DFT results

crystal & symmetry & case & method & remark & result \\
\hline
palmierite-type Sr3V2O8 & - & ε_biax = -1.2% in the (0001) plane & PET-OMAD-S+D3(BJ) (machine-learned potential) & - & elastic strain energy 1.793 meV/atom; average in-plane stress (tensile positive) -1.800 GPa \\
tetragonal BaO2 & No. 139 & uniaxially strained by -3% along [100] & PET-MAD-S 1.6 (machine-learned potential) & - & elastic strain energy 4.831 meV/atom; uniaxial normal stress (compression negative) -3.103 GPa \\
GaAl2NP2 & No. 156 & ε_biax = -0.5% in the (0001) plane & PET-OMAD-S (machine-learned potential) & - & elastic strain energy 0.519 meV/atom; average in-plane stress (tensile positive) -0.994 GPa \\
Ti3Mo2Si2C7 & R3m & -2.25% biaxial strain in the (0001) plane & GGA-PBEsol & - & elastic strain energy 12.35 meV/atom; average in-plane stress (tensile positive) -7.662 GPa \\
Sr2SeH2 & No. 139 & [110], [001] shear strain component = +2.25% & GGA-PBEsol & - & elastic strain energy 0.562 meV/atom; shear stress 0.412 GPa \\
Pb3Sn3S4Se2 & No. 156 & uniaxially strained by +2% along [0001] & r²SCAN & - & elastic strain energy 1.146 meV/atom; uniaxial normal stress (compression negative) 0.569 GPa \\
D019 Fe3Ga & - & uniaxially strained by -0.8% along [0001] & HSE & doubtful & elastic strain energy 0.625 meV/atom; uniaxial normal stress (compression negative) -2.264 GPa \\
AuGaTe2 & I-42d & +1.2% uniaxial strain along [110] & r2SCAN0 & - & elastic strain energy 0.876 meV/atom; uniaxial normal stress (compression negative) 0.800 GPa \\
CsRbOsO2F4 & No. 8 & ε_biax = +1.5% in the (001) plane & SevenNet-l3i5 (machine-learned potential) & - & elastic strain energy 0.932 meV/atom; average in-plane stress (tensile positive) 0.519 GPa \\
VFeF6 & R-3 & +2% biaxial strain in the (0001) plane & HSE12 & doubtful: the cell's symmetry or starting geometry may have kept it from a lower structure & elastic strain energy 5.467 meV/atom; average in-plane stress (tensile positive) -1.346 GPa \\
MgZn2SeTe2 & P3m1 & +1.2% uniaxial strain along [0001] & PET-OMAD-S (machine-learned potential) & - & elastic strain energy 0.888 meV/atom; uniaxial normal stress (compression negative) 0.870 GPa \\
Cd5SSeTe3 & R3m & +1.6% uniaxial strain along [0001], other dimensions held & Stillinger-Weber (force field) & - & elastic strain energy 2.090 meV/atom; uniaxial normal stress (compression negative) 1.357 GPa \\
NaIrTe2 & No. 194 & ε_biax = +1.5% in the (0001) plane & PET-OMat-S (machine-learned potential) & - & elastic strain energy 4.526 meV/atom; average in-plane stress (tensile positive) 1.811 GPa \\
CaSbO2Cl & No. 11 & ε_biax = +2% in the (001) plane & GGA-PBEsol & - & elastic strain energy 4.037 meV/atom; average in-plane stress (tensile positive) 1.698 GPa \\
Cu2ZnI4 & No. 121 & uniaxially strained by -1% along [100] & GFN1-xTB (tight binding) & - & elastic strain energy 0.191 meV/atom; uniaxial normal stress (compression negative) -0.185 GPa \\
half-Heusler TiIrSb & F-43m & +2.4% uniaxial strain along [110], other dimensions held & GGA-PBEsol & - & elastic strain energy 8.232 meV/atom; uniaxial normal stress (compression negative) 6.013 GPa \\